The O atom (of those within 4 Å) whose 1s level changes most at an O vacancy (charge +2) in amorphous gallium zinc oxide with an atomic Ga:Zn ratio of 5:1 was studied in HSE06 on r2SCAN geometries (remark: such values missed their lab check; a learned potential made the glass; some sites include a lasting rearrangement of the glass), where its size of the quadrupole coupling C_Q of ¹⁷O (mean over the 5 sites where it's bonded to 3 Ga and 1 Zn) equals 3.17 MHz. The O atom (of those within 4 Å) whose 1s level changes most at an O vacancy holding one H (charge +1) in amorphous In-Ga oxide (In:Ga = 2:1) was studied in HSE06 on r2SCAN geometries (remark: such values missed their lab check; a learned potential made the glass; some sites aren't minima in HSE06; some sites include a lasting rearrangement of the glass), where its size of the quadrupole coupling C_Q of ¹⁷O (mean over 24 sites) equals 3.81 MHz, its size of the quadrupole coupling C_Q of ¹⁷O (lowest of 24 sites) equals 1.40 MHz, its size of the quadrupole coupling C_Q of ¹⁷O (highest of 24 sites) equals 6.29 MHz, its scatter (1σ) of the size of the quadrupole coupling C_Q of ¹⁷O (over 24 sites) equals 1.46 MHz, its size of the quadrupole coupling C_Q of ¹⁷O (mean over the 5 sites where it's bonded to 2 In and 1 Ga) equals 5.33 MHz and its size of the quadrupole coupling C_Q of ¹⁷O (mean over the 3 sites where it's bonded to 2 In and 2 Ga) equals 2.77 MHz. Within r²SCAN, a hydroxyl's O at an O vacancy holding two H (charge +2) in amorphous indium zinc oxide with an atomic In:Zn ratio of 2:1 (remark: such values missed their lab check; a learned potential made the glass; some sites include a lasting rearrangement of the glass) is found to have a size of the quadrupole coupling C_Q of ¹⁷O (mean over 8 sites) of 5.40 MHz, a size of the quadrupole coupling C_Q of ¹⁷O (lowest of 8 sites) of 3.18 MHz, a size of the quadrupole coupling C_Q of ¹⁷O (highest of 8 sites) of 6.31 MHz and a scatter (1σ) of the size of the quadrupole coupling C_Q of ¹⁷O (over 8 sites) of 1.14 MHz. Within LAK on r2SCAN geometries, the O atom (of those within 4 Å) whose 1s level changes most at an O vacancy (charge +2) in amorphous-phase InGaZnO4 (remark: such values missed their lab check; a learned potential made the glass; some sites include a lasting rearrangement of the glass) is found to have a size of the quadrupole coupling C_Q of ¹⁷O (mean over the 3 sites where it's bonded to 3 In) of 5.18 MHz, a size of the quadrupole coupling C_Q of ¹⁷O (mean over the 7 sites where it's bonded to 1 In and 2 Ga) of 4.99 MHz and a size of the quadrupole coupling C_Q of ¹⁷O (mean over the 8 sites where it's bonded to 1 In, 1 Ga and 1 Zn) of 4.72 MHz. The O atom (of those within 4 Å) whose 1s level changes most at an O vacancy (charge 0) in amorphous multicomponent oxide with In, Ga and Zn cations in a mole ratio of 5:1:6 was studied in r²SCAN (remark: such values missed their lab check; a learned potential made the glass; some sites may ionize in a larger cell; some sites include a lasting rearrangement of the glass), where its size of the quadrupole coupling C_Q of ¹⁷O (mean over 26 sites) equals 2.95 MHz, its size of the quadrupole coupling C_Q of ¹⁷O (lowest of 26 sites) equals 0.79 MHz, its size of the quadrupole coupling C_Q of ¹⁷O (highest of 26 sites) equals 6.10 MHz, its scatter (1σ) of the size of the quadrupole coupling C_Q of ¹⁷O (over 26 sites) equals 1.33 MHz, its size of the quadrupole coupling C_Q of ¹⁷O (mean over the 3 sites where it's bonded to 1 Ga and 3 Zn) equals 2.03 MHz and its size of the quadrupole coupling C_Q of ¹⁷O (mean over the 3 sites where it's bonded to 2 In, 1 Ga and 1 Zn) equals 2.34 MHz. The O atom (of those within 4 Å) whose 1s level changes most at an O vacancy (charge 0) in amorphous In-Ga-Zn oxide (In:Ga:Zn = 1:4:1) was studied in r²SCAN (remark: such values missed their lab check; a learned potential made the glass; some sites may ionize in a larger cell; some sites include a lasting rearrangement of the glass), where its size of the quadrupole coupling C_Q of ¹⁷O (mean over 32 sites) equals 4.46 MHz, its size of the quadrupole coupling C_Q of ¹⁷O (lowest of 32 sites) equals 0.92 MHz, its size of the quadrupole coupling C_Q of ¹⁷O (highest of 32 sites) equals 7.12 MHz, its scatter (1σ) of the size of the quadrupole coupling C_Q of ¹⁷O (over 32 sites) equals 1.44 MHz, its size of the quadrupole coupling C_Q of ¹⁷O (mean over the 8 sites where it's bonded to 3 Ga) equals 5.04 MHz and its size of the quadrupole coupling C_Q of ¹⁷O (mean over the 8 sites where it's bonded to 1 In and 2 Ga) equals 5.04 MHz. The O atom (of those within 4 Å) whose 1s level changes most at interstitial H (charge -1) in amorphous indium zinc oxide with an atomic In:Zn ratio of 1:2 was studied in r²SCAN (remark: such values missed their lab check; a learned potential made the glass; some sites may ionize in a larger cell; some sites aren't minima in HSE06; some sites include a lasting rearrangement of the glass; most sites probably have a lower form), where its size of the quadrupole coupling C_Q of ¹⁷O (mean over the 8 sites where it's bonded to 1 In and 3 Zn) equals 2.46 MHz. Within LAK on r2SCAN geometries, the O atom (of those within 4 Å) whose 1s level changes most at an O vacancy (charge 0) in amorphous gallium zinc oxide with an atomic Ga:Zn ratio of 2:1 (remark: such values missed their lab check; a learned potential made the glass; some sites include a lasting rearrangement of the glass) is found to have a size of the quadrupole coupling C_Q of ¹⁷O (mean over the 3 sites where it's bonded to 1 Ga and 3 Zn) of 3.30 MHz.